wurtzite GaN (P63mc), Sb on Ga's site, charge +1, spin 1/2, about C3v symmetry, nucleus: Ga with 4 N at 1.95 Å, 3.05 Å from the atom with the most spin by DD-PBE0 on HSE06 geometries (remark: the isotropic part lacks core polarization) -> Fermi contact term for ⁶⁹Ga -6.82 MHz, ⁶⁹Ga anisotropic hyperfine parameter b (A∥ = a + 2b) 0.38 MHz
InGaZnO4 (indium gallium zinc oxide) (P2/m), pair made of a tin dopant on a gallium site and the fluorine interstitial, Ga and Zn ordered in rows, charge +1, spin 1/2, about Cs symmetry, nucleus: Ga with 5 O at 1.90 to 2.01 Å, 2.01 Å from the atom with the most spin by DD-PBE0 on HSE06 geometries (remark: the isotropic part lacks core polarization) -> Fermi contact term for ⁶⁹Ga -119 MHz, ⁶⁹Ga anisotropic hyperfine parameter b (A∥ = a + 2b) -2.87 MHz
beta-gallium sesquioxide (C2/m), pair made of a germanium dopant on a gallium site and a vacancy on the gallium sublattice, charge 0, spin 1, on the Ga site with 4 O at a mean 1.84 Å and the Ga site with 4 O at a mean 1.84 Å, about C2h symmetry, nucleus: Ga with 4 O at 1.83 to 1.88 Å, 3.25 Å from the atom with the most spin, mean of 4 alike by PBEsol on HSE06 geometries (remark: the isotropic part lacks core polarization) -> Fermi contact term for ⁶⁹Ga -2.48 MHz, ⁶⁹Ga anisotropic hyperfine parameter b (A∥ = a + 2b) 0.19 MHz